Calculated properties

crystal	space group	case	method	result	experiment
RbSbSiO<sub>5</sub>	Pna2<sub>1</sub>, no. 33	-	r²SCAN, an upper bound	energy gain from the polar distortion 5.2 meV atom⁻¹; barrier height ΔE for switching the polarization from +P to −P 5.2 meV atom⁻¹	-
NaAg3Sc4S8	C2	-	r2SCAN	calculated density 4.09 g/cm^3; formation energy with respect to competing phases 0 meV atom⁻¹; cohesion energy 4.66 eV/atom	-
BeZnTe<sub>2</sub> (102)	I-42d, no. 122	-	r2SCAN	surface formation energy 0.37 J m-2	-
BeGeN<sub>2</sub>	P-42c, no. 112	-	r2SCAN	bulk modulus 212 GPa	-
OI-titanium dioxide	Pbca, no. 61	-	HSE06	theoretical smallest direct band-gap energy E<sub>g</sub>,dir 3.80 eV	band gap 3.0 eV (brookite)
Sc6S5	C2/m	-	isotropic Eliashberg theory in r²SCAN	superconducting transition temperature from isotropic Eliashberg theory 0.1 K	-
Lu6MoO12	R-3	temperature: 300	Boltzmann equation in PET-MAD, on a structure that the potential relaxed and DFT didn't	average lattice thermal conductivity at 300 K from the Boltzmann transport equation with a machine-learned potential 2.99 W/(m·K); lattice thermal conductivity (LTC) along the highest-LTC direction, MLFF-based BTE, 300 K 3.88 W/(m·K); lattice thermal conductivity along the least conductive direction at 300 K (BTE, machine-learned potential) 2.55 W/(m·K); ratio of maximum to minimum directional lattice thermal conductivity at 300 K from the Boltzmann transport equation with a machine learning interatomic potential 1.52; average isotopically pure lattice thermal conductivity at 300 K (BTE, machine-learning potential) 3.00 W/(m·K); average phonon linewidth as a percentage of frequency at 300 K from a BTE calculation with a machine learning potential (MLP) 2.98 %	-
GaCo (10-11)	R-3, no. 148	-	r2SCAN	surface formation energy 1.74 J m-2	-
ordered PbSe<sub>0.5</sub>S<sub>0.5</sub>	R-3m, no. 166	-	r²SCAN+rVV10	net magnetization 0.00 μB/atom	-
InSr<sub>2</sub>LiB<sub>4</sub>O<sub>10</sub>	P2<sub>1</sub>/c, no. 14	-	HSE06	theoretical smallest direct band-gap energy E<sub>g</sub>,dir 5.87 eV; theoretical SOC-corrected band gap 5.86 eV	-
Al<sub>3</sub>Cu	P4/mmm, no. 123	-	PBEsol	volume per atom 14.7 Å^3/atom	-
Rb2MgCl4	Pnma	-	r2SCAN	calculated density 2.11 g/cm^3; formation energy with respect to competing phases 43 meV atom⁻¹; cohesion energy 3.40 eV/atom	-